First-principles data

When a ruthenium-for-silicon substitution in zinc-blende carborundum (3C polytype, charge +1, spin 1/2, about D2d symmetry, nucleus: C with 3 Si at 1.90 to 1.92 Å and 1 Ru at 1.96 Å, 1.96 Å from the atom with the most spin, mean of 4 alike) is calculated with DD-PBE0 on HSE06 geometries, the ¹³C Fermi contact term a is -9.75 MHz, the anisotropic ¹³C HFC A_aniso (A∥ = A_iso + 2A_aniso) is 4.03 MHz and the Voronoi spin population of the atom is 0.025 electrons.
We ran LDA on w-Al₀.₆₇Sc₀.₃₃N:Y with Y at 16.7% of cation sites ((0001) film, -3% biaxial strain, Al₂₄Sc₁₆Y₈N₄₈ SQS cell, homogeneous polarization switching via the h-BN-like structure) (remark: not checked against measurements) and found that its energy barrier for polarization reversal is 255.9 meV per formula unit and its reaction energy of polarization switching, E_final − E_initial, without dopant rearrangement is -0.3 meV per formula unit.
When a Zn atom (bonded to 4 O; 2.45 Å from the defect) at interstitial H (charge -1; as a hydroxyl; nearest metals Zn at 2.4 Å, Zn at 2.4 Å, Zn at 2.4 Å, Zn at 2.7 Å and Ga at 2.9 Å) in amorphous Ga-Zn oxide (Ga:Zn = 1:2) is calculated with HSE06 on r2SCAN geometries (remark: such values missed their lab check; a learned potential made the glass; it may ionize in a larger cell; metals trap two of the electrons, and in HSE06 such forms are almost never as stable as charge +1; includes a lasting rearrangement of the glass), the electric quadrupole interaction constant C_Q(⁶⁷Zn) is -27.4 MHz.
When the elementary step Si₂H₆* → SiH₃SiH₂* + H* on the Si termination of tetragonal MoSi₂(112) at 6.5 nm⁻² Br precoverage (A = 1.24 nm²) is calculated with r2SCAN+rVV10//rev-vdW-DF2 (remark: the same calculation in rev-vdW-DF2 missed its lab check on clean surfaces' barriers; the layer has a lower arrangement that the search missed; the surface itself rearranges), the transition-state energy relative to the gas-phase reactant is 0.49 eV.